DFT results

crystal & space group & functional & E$_{form}$ [eV/atom] \\
\hline
tetragonal GdOs$_2$Si$_2$ & I4/mmm & DFT (PBEsol) & -0.7 \\